r2SCAN+rVV10 run on monoclinic Ce₃GdRb₇S₁₂Sr [#3], (001) surface finished: surface formation energy = 0.55 J/m2
r2SCAN+D4 run on trigonal Ge₃Se₂Te [#156], (101̄3) surface finished: surface formation energy = 0.33 J/m2
RPBE run on orthorhombic Ag₃Sn, (100) surface finished: surface formation energy = 0.43 J/m2
r2SCAN+rVV10 run on CuInTe2 [P212121], (100) surface finished: surface formation energy = 0.33 J/m2
r2SCAN run on monoclinic Al₂Mg₃N₄ [#15], (100) surface finished: surface formation energy = 1.24 J/m2
r2SCAN run on tetragonal B₂BeP₄Si [#82], (102) surface finished: surface formation energy = 1.47 J/m2
r2SCAN run on cubic ordered Ga₀.₅Al₀.₅N [#216], (110) surface finished: surface formation energy = 2.26 J/m2
r2SCAN run on Ti7Ru3Pt6N3 [Pm-3m], (111) surface finished: surface formation energy = 2.49 J/m2
r2SCAN run on Ti3Si [Pm-3m], (211) surface finished: surface formation energy = 2.08 J/m2
r2SCAN run on Ta5Hg [C2/m], (001) surface finished: surface formation energy = 0.75 J/m2
r2SCAN run on trigonal BHfHg₂ [#164], (0001) surface finished: surface formation energy = 0.48 J/m2
r2SCAN run on tetragonal Os₂P₂Th [#129], (102) surface finished: surface formation energy = 1.66 J/m2